Crystal; Space group; System; Method; Mean density of states in a window of roughly ±0.4 eV centred on EF [states/eV per atom]
NiPdGeSi; Pm; Pb_{Ge} (next to 2 Ge, 2 Ni and 4 Pd), on 1 of 8 sublattice sites; PBE; 0.301